Simulation summary

When Li3YMn2Zr2N6 (Cm) is calculated with r²SCAN, the largest altermagnetic splitting is 0.35 eV, the mean altermagnetic splitting is 0.092 eV and the lead of the best altermagnetic order over the best other is 15.1 meV per magnetic atom.